Computed values

r2SCAN predicts that a complex of B replacing Mg and B replacing Mg (B_Mg–B_Mg) in magnesium oxide MgO (charge +2, Ci symmetry, atom: the other of the defect's two B, with 3 O and 3 Mg as neighbours) has a highest single-atom vibrational wavenumber with all other atoms frozen of 1057 cm-1, a middle principal Einstein frequency of the atom with the rest of the lattice held fixed of 979 cm-1 and an Einstein wavenumber along the softest principal axis (all other atoms fixed) of 659 cm-1.
r2SCAN predicts that a complex of P replacing Si and P replacing Si (P_Si–P_Si) in tetragonal HfSiO4 (space group I4_1/amd) (charge 0, C1 symmetry, atom: the defect's P with the longer distance to its nearest O, with 3 O and 1 Si as neighbours) (remark: the structure may be metastable in r2SCAN) has a highest single-atom vibrational wavenumber with all other atoms frozen of 725 cm-1, a middle principal Einstein frequency of the atom with the rest of the lattice held fixed of 585 cm-1 and an Einstein wavenumber along the softest principal axis (all other atoms fixed) of 565 cm-1.
HSE06 at r2SCAN's lattice gives a complex of Be replacing Si and P replacing Si (Be_Si–P_Si) in 4H-SiC (4H polytype, charge -1, Cs symmetry, atom: the defect's P, with 4 C as neighbours) a highest single-atom vibrational wavenumber with all other atoms frozen of 550 cm-1.
r2SCAN predicts that a complex of F replacing O and Si replacing Hf (F_O–Si_Hf) in hafnium zirconium oxide HfZrO4 (space group Pc) (polar orthorhombic phase, Hf and Zr in alternate (001) planes, charge +1, at a 3-fold site of O, C1 symmetry, atom: the defect's Si, with 4 O and 1 Zr as neighbours) has a highest single-atom vibrational wavenumber with all other atoms frozen of 723 cm-1, a middle principal Einstein frequency of the atom with the rest of the lattice held fixed of 655 cm-1 and an Einstein wavenumber along the softest principal axis (all other atoms fixed) of 522 cm-1.
r2SCAN predicts that a complex of B replacing In and a H interstitial (B_In–H_i) in indium phosphide InP (charge -1, C3v symmetry, atom: the defect's H, with 1 B as neighbours) (remark: the defect has a further local mode, which wasn't calculated) has a highest single-atom vibrational wavenumber with all other atoms frozen of 2311 cm-1, a middle principal Einstein frequency of the atom with the rest of the lattice held fixed of 987 cm-1 and an Einstein wavenumber along the softest principal axis (all other atoms fixed) of 987 cm-1.
r2SCAN predicts that a complex of F replacing O and Si replacing Y (F_O–Si_Y) in bixbyite Y2O3 (charge -2, C1 symmetry, atom: the defect's F, with 3 Y and 3 O as neighbours) (remark: the structure may be metastable in r2SCAN) has a highest single-atom vibrational wavenumber with all other atoms frozen of 471 cm-1, a middle principal Einstein frequency of the atom with the rest of the lattice held fixed of 242 cm-1 and an Einstein wavenumber along the softest principal axis (all other atoms fixed) of 220 cm-1.
PBEsol at r2SCAN's lattice gives a complex of C replacing N and Hf replacing Al (C_N–Hf_Al) in aluminum nitride AlN (charge 0, C3v symmetry, atom: the defect's C, with 3 Al and 1 Hf as neighbours) a highest single-atom vibrational wavenumber with all other atoms frozen of 757 cm-1.
RPBE at r2SCAN's lattice predicts that S replacing O (S_O) in m-HfO2 (charge -1, at a 3-fold site of O, C1 symmetry, atom: the defect's S, with 3 Hf and 5 O as neighbours) has a highest single-atom vibrational wavenumber with all other atoms frozen of 500 cm-1.